crystal & symmetry & case & functional & remark & log10 of the vacancies per host atom needed to trap half of the He (100 °C) & log10 of the vacancies per host atom needed to trap half of the He (400 °C) & log10 of the vacancies per host atom needed to trap half of the He (800 °C) \\
\hline
cubic Mo$_{3}$Si (trimolybdenum silicide) & Pm-3n & V_Mo–He complex & PBEsol on rescaled r2SCAN geometries & not checked against measurements & -55.2 & -30.6 & -19.2 \\